Calculated properties

DFT (r2SCAN) predicts that TbNbO4 in Imm2 has a theoretical density of 3.95 g/cm³.
DFT (PBE) predicts that Cs5GdS4 in P42mc has a maximum local magnetic moment of 6.89 μB, a magnetic polarization J of 0.18 T and a min(E_non-FM) − E_FM of 0.0 meV per magnetic atom.